According to DFT (r2SCAN), Hf2SnSiO8 [No. 71] has a formation energy per atom of -3.05 eV atom⁻¹.
At the PET-OMAD-S+D3(BJ) (machine-learned potential) level, ZnSnN2 [R-3m] shows a formation energy per atom of 0.03 eV atom⁻¹.
According to DFT (PBE), NaCuCl2 [No. 156] has a formation energy per atom of -1.07 eV atom⁻¹.
According to vdW-DF-cx, Sr5Zr3Si8 [C2] (remark: doubtful: it includes the strain energy of another functional's geometry) has a formation energy per atom of -0.50 eV atom⁻¹.
At the DFT (PBEsol) level, Sr2AuP [Cmcm] shows a formation energy per atom of -0.78 eV atom⁻¹.
According to revPBE, Cd4Pb2S5Te [No. 156] has a formation energy per atom of -0.55 eV atom⁻¹.
At the SCAN level, NbWCAs [No. 51] (remark: doubtful: it includes the strain energy of another functional's geometry) shows a formation energy per atom of -0.01 eV atom⁻¹.
At the DFT (PBE) level, BaPbTi2O6 [No. 99] (remark: doubtful: it relaxed to a cell whose proportions differ from the given one's by over 8%) shows a formation energy per atom of -2.71 eV atom⁻¹.
According to DFT (r2SCAN), Pt3Cd3Ga2 [No. 25] (remark: doubtful: it includes the strain energy of another functional's geometry) has a formation energy per atom of -0.30 eV atom⁻¹.
According to PBE+U, Rb2Ag4Co2O5 [No. 14] has a formation energy per atom of -0.81 eV atom⁻¹.
At the MACE-MPA-0 (machine-learned potential) level, Si3TiO8 [No. 215] shows a formation energy per atom of -2.12 eV atom⁻¹.
At the DFT (PBE) level, BaZr3O6 [No. 123] (remark: doubtful: it includes the strain energy of another functional's geometry) shows a formation energy per atom of -2.82 eV atom⁻¹.
At the DFT (r2SCAN) level, Sr2AgO6I [Fm-3m] (remark: doubtful: it includes the strain energy of another functional's geometry) shows a formation energy per atom of -1.65 eV atom⁻¹.
At the MACE-MPA-0 (machine-learned potential) level, Fe2Pt2Co3 [No. 139] shows a formation energy per atom of -0.04 eV atom⁻¹.
At the PBE+U level, MnSeO3F [No. 14] shows a formation energy per atom of -1.81 eV atom⁻¹.
According to MACE-MPA-0 (machine-learned potential), ErNbO4 [Cmmm] has a formation energy per atom of -3.18 eV atom⁻¹.